First-principles data

gas-phase abstraction Cu(iPr-amd) + Cl → Cu(CH3CH(CH2)NC(CH3)NCH(CH3)CH3) + HCl, iPr-amd: N,N'-diisopropylacetamidinate | ωB97X-D3(BJ) | length of the reacting C–H bond in the first reactant 1.10 Å | Mayer bond index for the C-H bond that reacts in the first reactant 0.97 | q_Hirshfeld(Cu) in the first reactant 0.36 e | Hirshfeld atomic charge of the carbon at the reaction centre in the first reactant -0.13 e
InGaZnO₄ (amorphous, quench rate = 270 K/ps), O atom (bonded to 1 In, 2 Ga and 1 Zn; to 1 In and 2 Ga without the defect; 3.91 Å from the defect) at an O vacancy holding one H (charge -1; as H on metal; the missing O was bonded to 1 In and 3 Zn; nearest metals In at 1.6 Å, In at 1.8 Å, Zn at 2.0 Å, Zn at 3.6 Å and In at 3.9 Å) | r²SCAN (remark: such values missed their lab check; a learned potential made the glass; metals trap two of the electrons, and in HSE06 such forms are almost never as stable as charge +1; includes a lasting rearrangement of the glass) | oxygen-17 quadrupolar coupling C_Q 3.24 MHz | EFG asymmetry parameter η 0.56
dehydrated a-SiO₂ surface carrying free OH groups (1.4 per nm²) alongside strained, exposed Si atoms, surface Si atom (bonded to 3 O, and to C of the adsorbate; 1.3 Å below the adsorbate-free surface's top heavy atom) beside reacted CF2 (inserted into a surface Si-O bond), surface concentration Γ = 0.69 nm⁻² | r2SCAN on r2SCAN+rVV10 geometries (remark: one small patch, and a learned potential made the glass; the surface is metastable, as it has a lower form; other products may be lower) | ground-state partial charge on Si from Bader analysis 3.09 e | final-state partial charge on Si from Bader analysis, including the charge of the core hole 2.92 e
Mo(321) with adsorbed SiOH | rev-vdW-DF2 (remark: this method missed its lab check) | formation energy referenced to gas-phase H₂O, SiH₄ and H₂ -2.64 eV
a-In–Ga–Zn–O with cation ratio In:Ga:Zn = 2:1:2, Zn atom (bonded to 4 O; 3.57 Å from the defect) at interstitial H (charge -1; as H on metal; nearest metals Zn at 1.6 Å, In at 2.0 Å, Zn at 2.8 Å, Zn at 3.5 Å and Zn at 3.6 Å) | HSE06 on r2SCAN geometries (remark: such values missed their lab check; a learned potential made the glass; usually not the lowest form at this charge) | ⁶⁷Zn NQCC (C_Q) -19.6 MHz
ordered Hf₀.₅Zr₀.₅O₂ (Pc), C incorporated on the O sublattice next to an interstitial H atom (C_O–Hᵢ), spin-1/2 center of approximate C1 symmetry in the 0 charge state, on the O site bonded to 2 Hf and 1 Zr (mean bond length 2.11 Å), polar o-phase, Hf and Zr ordered on alternate (001) planes | r2SCAN on HSE06 geometries (remark: this charge is never the stable one) | combined contribution of all carbon atoms to the net spin magnetisation 0.65 electrons | combined contribution of all hydrogen atoms to the net spin magnetisation 0.06 electrons | combined contribution of all hafnium atoms to the net spin magnetisation 0.06 electrons | combined contribution of all oxygen atoms to the net spin magnetisation 0.18 electrons | combined contribution of all zirconium atoms to the net spin magnetisation 0.05 electrons
Lu-substituted polar orthorhombic HfO₂ with Lu on 18.8% of cation sites and 4.69% of the O sites vacant to compensate it, stress-free, Hf₂₆Lu₆O₆₁ SQS supercell, one configuration | HSE06 (remark: not checked against measurements; the polar phase is strongly distorted; a more distorted form of the stress-free polar phase is lower) | calculated bandgap (counting any defect levels) 5.7 eV
gaseous SnH(OH)3⁻, doublet, anion of: hydridotrihydroxotin | ωB97X-D3(BJ) | lowest spin population of any hydroxido ligand from Hirshfeld analysis 0.02 | maximum Hirshfeld spin population (α − β) of one coordinated OH group 0.18
an isolated pair of neutral Ge and Mo atoms, lowest electronic state found, spin-unrestricted | scalar-relativistic r2SCAN | expectation value of S² at a separation of 2.2 Å 6.60
4H-SiC (P63mc), B on Si's site next to F on C's site, in its lowest form at each charge | r²SCAN (remark: its two charges lie on unlike sites or axes; not checked against measurements) | (2+/0) CTL above the VBM 1.35 eV | pressure coefficient of the energy separation from the VBM up to the (+2/0) level 4 meV/GPa | shift per unit pressure of the (+2/0) trap depth measured from the conduction band edge, EC − ET -2 meV/GPa
Ir(111) slab with a p(2×2) array of O adatoms in threefold fcc positions (¼ monolayer), Ru atom (bonded to 4 O) of intact adsorbed RuO4, surface concentration Γ = 0.98 nm⁻² | RPBE ΔSCF on r2SCAN+rVV10 geometries (remark: its lab check passed, but had no case like this; its calibration, in a metal, may not carry over; a bond of the surface opens; less sure for a transition metal in a compound) | Ru 3d5/2 core-level binding energy (CLBE, Fermi-level reference, aligned to one measured peak) 282.26 eV
wurtzite Ga0.75Sc0.25N with Y on 12.5% of the cation sites, stress-free, one quasi-random Ga30Sc12Y6N48 cell, uniform polarization reversal through the layered hexagonal structure | PBEsol | c-axis spontaneous polarization, half the polarization change on switching 106.9 μC cm⁻²
gaseous Ru(CO)4(PMe3)⁻, doublet, anion of: tetracarbonyl(trimethylphosphine)ruthenium | ωB97X-D3(BJ) (remark: the ion is at best metastable) | Hirshfeld charge q(Ru) 0.09 e | least positive net Hirshfeld charge on one coordinated CO -0.39 e | highest sum of the C and O Hirshfeld charges within one carbonyl ligand -0.22 e | Hirshfeld charge on the trimethylphosphine ligand 0.03 e | Hirshfeld spin on Ru 0.19 | lowest CO ligand spin population (Hirshfeld) 0.03
amorphous In-Ga-Zn oxide (In:Ga:Zn = 2:1:1), O atom (bonded to 1 In and 3 Zn at 2.04 to 2.11 Å), defect-free, quenched sample 2 | HSE06 on r2SCAN geometries (remark: such values missed their lab check; a learned potential made the glass) | oxygen-17 quadrupolar coupling C_Q 3.77 MHz
AlH(N(CH3)2) adsorbed on Al-terminated γ-TiAl(110) | optB88-vdW//rev-vdW-DF2 (remark: the same calculation in rev-vdW-DF2 missed its lab check) | formation energy referenced to solid Al and gas-phase CH₄, NH₃ and H₂ 0.05 eV
amorphous HfO₂ surface with an OH density of 6.7 nm⁻², reaction Ru(tmm)(CO)3 → Ru(tmm)(CO)2* + CO (Ru(tmm)(CO)3 = tricarbonyl(trimethylenemethane)ruthenium) at a full inhibitor layer of 3-hexyne (bound by hexyne + H* → C6H11*; 2.5 per nm²), A = 1.19 nm² per cell | optB88-vdW//r2SCAN+rVV10 (remark: not checked against measurements; a higher saddle may lie on the way; from a constrained structure, not a true saddle; one patch of a glass that a learned potential made) | transition-state energy referenced to the reactants at infinite separation 2.66 eV | activation barrier relative to the adsorbed state 3.44 eV | change in transition-state energy due to the inhibitor (inhibited − uninhibited, most favorable site on each) 2.08 eV
nitrided SiO₂ layer on (110)-oriented Si, O atom (bonded to 2 Si at 1.61 to 1.68 Å with an angle of 148°; 3.4 Å from the defect's centre; 0.5 Å into the amorphous SiO2 from the interface) at a Si dangling bond (backed by three Si, a centre of the Pb family) (charge -1; 0.6 Å into the Si from the interface) in a stack | PBEsol ΔSCF on HSE06 geometries (remark: atoms' shifts narrowly missed their lab check; one small model of the interface) | O 1s BE shift vs. the same atom without the defect -0.48 eV | O 1s initial-state shift referenced to the same atom without the defect -0.48 eV | screening part of the defect-induced O 1s core-level shift (same atom, with vs. without the defect) 0.00 eV
gaseous Ta(O)H2, name: dihydridooxotantalum | ωB97X-D3(BJ) | Hirshfeld charge q(Ta) 0.66 e | Hirshfeld charge q(O) -0.37 e | charge on each hydrogen atom by Hirshfeld partitioning -0.14 e | Hirshfeld spin on Ta 1.00 | Hirshfeld spin on O -0.01 | per-atom H Hirshfeld spin population 0.01
CHCHCCHCH* → CHCHCCH* + CH* on Cu(111) | optB88-vdW//rev-vdW-DF2 (remark: not checked against measurements) | energy change of the surface reaction, each species adsorbed on its own 1.55 eV
F-adsorbed Al(110) (θ = 1.1 F/nm², initially adsorbate-free surface), surface area of 0.90 nm² per cell | r2SCAN+rVV10 | Q_Bader (mean, before modification) of surface Al that ends up bonded to 1 added F -0.07 e | mean net atomic charge (Bader) after modification, surface Al with 1 added F neighbors 0.97 e | mean Al–Al back-bond length before modification, for back bonds that stay intact, surface Al bonded to 1 of the added F 2.790 Å | mean bond distance from surface Al carrying 1 added F to its back-bonded Al neighbors, intact bonds, after modification 2.857 Å
palladium silicide (P-62m), interstitial N atom (Nᵢ), energetically preferred site, N with 2 neighboring Si, referenced to N₂ gas | PBEsol on rescaled r2SCAN geometries (remark: not checked against measurements) | dissolution energy neglecting zero-point vibrations 1.97 eV | solution energy with zero-point vibrational energy (ZPVE) evaluated at the r2SCAN level 1.96 eV
amorphous Si₃N₄ substrate covered with NH₂ at 4.3 per nm² and NH at 4.3 per nm², etch step (*N)2SiF2 + H2O(g) → (*N)SiF2(OH) + *NH (H2O breaking the Si-N back bond; once the site has reacted with 1 HF; the site also has a dative bond to *NH), at the Si that starts bonded to F at 1.64, F at 1.68, N at 1.86, N at 1.96 and N at 1.97 Å, whose 1.96 Å bond breaks, 1.16 nm² cell | HSE06-D3(BJ)//r2SCAN+rVV10 (remark: its edge-sharing tetrahedra may be unusually reactive; one patch of a glass that a learned potential made; one site of one small amorphous model; other bonds change too; the surface is metastable, as it has a lower form) | calculated thin-slab band gap including surface states with the products adsorbed 4.62 eV
dissociation of MgO⁺ into Mg and O⁺ in the gas phase | ωB97M-V//ωB97X-D3(BJ) (remark: not checked against measurements) | D(0 K) 8.33 eV
NiAl(110) (clean surface), C atom (in C5CrO5; bonded to O and Cr; one of 4 alike) of reacted Cr(CO)6 (split into C5CrO5 (on Al and Ni) and CO (on Ni)), surface concentration Γ = 1.08 nm⁻² | RPBE ΔSCF on r2SCAN+rVV10 geometries (remark: not checked against measurements; other products may be lower) | carbon 1s binding energy plus the work function of the adsorbate-free surface, relative to the 1s binding energy of carbon bonded to oxygen and chromium in Cr(CO)₆ vapor -3.05 eV
gaseous aminotrimethylsilane (SiMe3(NH2)), Si atom (bonded to N and 3 C), isolated molecular species | PBEsol ΔSCF on r2SCAN+rVV10 geometries | binding energy Eb of the silicon 2p3/2 level with respect to the vacuum level on a scale anchored to one measured peak 106.04 eV | ΔBE(Si 2p3/2) vs. gas-phase SiH₄ (reference Si bonded to 4 H) -1.06 eV
acid dissociation [NbO(OH)₃(H₂O)₂] ⇌ [NbO(OH)₄(H₂O)]⁻ + H⁺ in water | DLPNO-CCSD(T)/CBS//B3LYP-D4 plus ωB97M-V/SMD solvation with no outer waters and a literature proton hydration energy (remark: the same calculation in ωB97M-V/SMD missed its lab check; the method's mean absolute error on like measurements is 4.4 log units) | pK_a at 25 °C 9.1
wurtzite-structure GaN with 16.7% of its cation sites occupied by Sb, zero external stress, random alloy modelled by one Ga₄₀Sb₈N₄₈ SQS, no domain walls | PBEsol (remark: not checked against measurements; the gap is narrow, which makes responses unsure) | piezoelectric constant e33 0.09 C/m2 | piezoelectric constant e31 -0.05 C/m2 | piezoelectric constant e15 -0.26 C/m2 | piezoelectric modulus e31,f of a laterally clamped film -0.08 C/m2
perovskite CaHfO3, (001) film at -1% biaxial strain, space group P21/m | HSE06 on r2SCAN+rVV10 geometries (remark: not checked against measurements) | calculated bandgap 6.2 eV
a-In–Ga–Zn–O with cation ratio In:Ga:Zn = 4:1:1, In atom (bonded to 5 O; 2.96 Å from the defect) at an O vacancy holding two H (charge 0; as two H on metals; the missing O was bonded to 2 In, 1 Ga and 1 Zn; nearest metals Ga at 2.0 Å, In at 2.4 Å, Zn at 2.4 Å, In at 2.5 Å and In at 3.2 Å) | r²SCAN (remark: such values missed their lab check, which had only other elements; a learned potential made the glass) | ¹¹⁵In NMR quadrupolar coupling parameter C_Q 65 MHz | EFG asymmetry parameter η 0.46
otherwise Cl-covered Si(001)-2×1, reaction Si3H8(g) → SiH(SiH3)2* + H* (dissociative adsorption) at the two atoms of one dimer (bare Si and bare Si), 2.36 nm² cell | HSE06-D3(BJ)//r2SCAN+rVV10 (remark: its k-points omit Γ, so the gap may be too wide) | calculated thin-slab band gap with surface states for the starting surface 1.56 eV | vacuum-aligned highest occupied eigenvalue of the initial slab -6.31 eV | vacuum-referenced LUMO level of the slab prior to the reaction -4.75 eV | calculated energy gap of the thin slab including surface states at the reaction's saddle point 1.73 eV | calculated band gap of the thin slab with adsorbed products (surface states included) 2.29 eV
(0001)-oriented wurtzite Al₀.₆₇Sc₀.₃₃N between short-circuited titanium-terminated TiN(111) electrodes, 8 cation planes thick, ordered alloy with zigzag chains of the rarer cation, rock-salt TiN strained to fit the film, abrupt single-domain model, with 1 N added for each outermost cation at its top interface, polarized toward the top interface, planes counted from the interface that the polarization points away from | r2SCAN+rVV10 (remark: not checked against measurements; the electrode is strained by up to 5.6%) | Fermi-level density of states of cation layer 7 0.0054 per eV per cation | Fermi-level density of states of cation layer 8 0.010 per eV per cation
La₃Pt₂ (R-3), r2SCAN lattice parameters and atomic positions | r2SCAN + SOC | ρλ along the a axis at constant λ 37.9 ×10⁻¹⁶ Ω m² | ρ₀λ product along c (constant mean free path approximation) 32.7 ×10⁻¹⁶ Ω m² | ρλ (constant λ, from direction-averaged σ) 36.0 ×10⁻¹⁶ Ω m²